DFT results

We ran PET-OMat-S (machine-learned potential) on CoNiSiZn in F-43m (under an applied pressure of 6 GPa) and found that its frequency of the lowest Γ-point optical mode (negative values denote imaginary frequencies) is 183.6 cm-1. We ran GGA-PBEsol on CuIr2 in I4/mcm and found that its frequency of the lowest Γ-point optical mode (negative values denote imaginary frequencies) is 56.77 cm-1. When Ge3HfN8Si2 in Pm is calculated with PET-MAD-S 1.6 (machine-learned potential), the frequency of the lowest Γ-point optical mode (negative values denote imaginary frequencies) is 61.61 cm-1. When Al4Ba in I4/mmm (+4.5% (001) biaxial strain, out-of-plane dimension fixed) is calculated with PBE+D3, the frequency of the lowest Γ-point optical mode (negative values denote imaginary frequencies) is 65.46 cm-1. When Ge3N8Sn3 in P-6 is calculated with GGA-PBE, the frequency of the lowest Γ-point optical mode (negative values denote imaginary frequencies) is -74.33 cm-1. When In3P2Sb in I-4m2 (-1.5% (110) biaxial strain) is calculated with LDA+SOC, the frequency of the lowest Γ-point optical mode (negative values denote imaginary frequencies) is 39.45 cm-1. When AlB2GaP4 in P-42m is calculated with WC, the frequency of the lowest Γ-point optical mode (negative values denote imaginary frequencies) is 145.8 cm-1. We ran SevenNet-l3i5 (machine-learned potential) on hcp Zn in P6_3/mmc (+2.25% (11-20) biaxial strain, out-of-plane dimension fixed) and found that its frequency of the lowest Γ-point optical mode (negative values denote imaginary frequencies) is 45.57 cm-1. When rhombohedral GaLaO3 (-1.2% (0001) biaxial strain) is calculated with PET-OMAD-S+D3(BJ) (machine-learned potential), the frequency of the lowest Γ-point optical mode (negative values denote imaginary frequencies) is 97.73 cm-1. When BrIPb in F-43m (under an applied pressure of 4 GPa) is calculated with PBE+D3(BJ), the frequency of the lowest Γ-point optical mode (negative values denote imaginary frequencies) is 75.73 cm-1. We ran GGA-PBE on GaInN2 in R3m and found that its frequency of the lowest Γ-point optical mode (negative values denote imaginary frequencies) is 96.05 cm-1. We ran SevenNet-0 (machine-learned potential) on GaInSb2 in P3m1 (-2% (0001) biaxial strain) and found that its frequency of the lowest Γ-point optical mode (negative values denote imaginary frequencies) is 39.82 cm-1. When Zr2SiN4 in I-42d is calculated with PET-MAD-S 1.6 (machine-learned potential), the frequency of the lowest Γ-point optical mode (negative values denote imaginary frequencies) is 134.4 cm-1. We ran MACE-MPA-0+D3(BJ) (machine-learned potential) on AlGaIn2O6 in Cm and found that its frequency of the lowest Γ-point optical mode (negative values denote imaginary frequencies) is 30.54 cm-1. We ran SCC-DFTB (tight binding) on hcp Ag in P63/mmc (+0.5% uniaxial strain along [0001]) and found that its frequency of the lowest Γ-point optical mode (negative values denote imaginary frequencies) is 39.27 cm-1. We ran GFN1-xTB (tight binding) on GeSi3 in P3m1 (-1.6% [0001] uniaxial strain) and found that its frequency of the lowest Γ-point optical mode (negative values denote imaginary frequencies) is 72.80 cm-1. We ran PET-OMat-S (machine-learned potential) on FeNi6Pt in P4/mmm and found that its frequency of the lowest Γ-point optical mode (negative values denote imaginary frequencies) is 115.7 cm-1. We ran GGA-PBEsol on CuNi2Ti in Fm-3m and found that its frequency of the lowest Γ-point optical mode (negative values denote imaginary frequencies) is 169.8 cm-1. When CaHfS3 in P3m1 (on the lattice of SrHfS3) is calculated with PET-MAD-S 1.6 (machine-learned potential), the frequency of the lowest Γ-point optical mode (negative values denote imaginary frequencies) is 80.71 cm-1. We ran SevenNet-l3i5 (machine-learned potential) on N5Ta4V in I4/m and found that its frequency of the lowest Γ-point optical mode (negative values denote imaginary frequencies) is 63.22 cm-1. When Ni3RuSn4 in R3 is calculated with PET-OMat-S (machine-learned potential), the frequency of the lowest Γ-point optical mode (negative values denote imaginary frequencies) is 84.96 cm-1. We ran PET-OMat-S (machine-learned potential) on GaInNSb in P4/mmm and found that its frequency of the lowest Γ-point optical mode (negative values denote imaginary frequencies) is -327.0 cm-1. We ran PET-OMat-S (machine-learned potential) on HfN4Zr3 in C2/m and found that its frequency of the lowest Γ-point optical mode (negative values denote imaginary frequencies) is 95.95 cm-1. When Li2MnN2 in P-3m1 (-0.75% [1-100] uniaxial strain) is calculated with PET-OMat-S (machine-learned potential), the frequency of the lowest Γ-point optical mode (negative values denote imaginary frequencies) is 295.0 cm-1.